First-principles data

crystal	case	functional	remark	ε_vert(+2 → +1) − E_VBM of 4H-SiC [eV]	ionic relaxation energy in charge state +1 after a vertical transition from charge state +2 [eV]	ΔQ = (Σ mi ΔR_i²)^½ between charge states +2 and +1 [amu^½ Å]
interstitial carbon near the interfaces of SiO2 with the two polar faces of 4H-SiC (model 3)	0.9 Å into the amorphous SiO2 from interface 1, the Si face, (0001), of 4H-SiC against SiO2, bonded to 1 C + 1 H at charge +2, bonded to 1 C + 1 H + 1 Si at charge -2	hybrid DFT (HSE06)	one site in one model; the defect moves or rebonds away from this site; this method missed its lab check; includes rebonding	1.66	1.25	4.3